Calculations on the O atom (of those within 4 Å) whose 1s level changes most at an O vacancy holding one H (charge +1) in amorphous InGaZnO4 (cooled at 3 K/ps) with r²SCAN ΔSCF (remark: not checked against measurements; a learned potential made the glass; some sites include a lasting rearrangement of the glass) yield a scatter (1σ) of the core-level O 1s binding-energy shift (over 24 sites) of 0.45 eV.
With LAK ΔSCF on r²SCAN geometries, we obtain for the O atom (of those within 4 Å) whose 1s level changes most at an O vacancy (charge +2) in In-Zn-O in the amorphous phase (In:Zn at. ratio 1:2) (remark: not checked against measurements; a learned potential made the glass; some sites aren't minima in HSE06; some sites include a lasting rearrangement of the glass) a scatter (1σ) of the core-level O 1s binding-energy shift (over 31 sites) of 0.35 eV.
With r²SCAN ΔSCF, we obtain for the O atom (of those within 4 Å) whose 1s level changes most at interstitial H (charge -1) in Ga-Zn-O in the amorphous phase (Ga:Zn at. ratio 1:1) (remark: not checked against measurements; a learned potential made the glass; some sites aren't minima in HSE06; some sites include a lasting rearrangement of the glass; most sites probably have a lower form) a scatter (1σ) of the core-level O 1s binding-energy shift (over 34 sites) of 0.43 eV.
With LAK ΔSCF on r²SCAN geometries, we obtain for the O atom (of those within 4 Å) whose 1s level changes most at an O vacancy holding one H (charge -1; with two electrons trapped on metals) in amorphous In-Ga-Zn-O (In:Ga:Zn = 3:2:1) (remark: not checked against measurements; a learned potential made the glass; most sites may ionize in a larger cell; some sites include a lasting rearrangement of the glass; most sites are probably less stable than at charge +1) a scatter (1σ) of the core-level O 1s binding-energy shift (over 32 sites) of 0.49 eV.
With LAK ΔSCF on r²SCAN geometries, we obtain for the O atom (of those within 4 Å) whose 1s level changes most at an O vacancy holding one H (charge +1) in Ga-Zn-O in the amorphous phase (Ga:Zn at. ratio 2:1) (remark: not checked against measurements; a learned potential made the glass; some sites include a lasting rearrangement of the glass) a scatter (1σ) of the core-level O 1s binding-energy shift (over 25 sites) of 0.57 eV.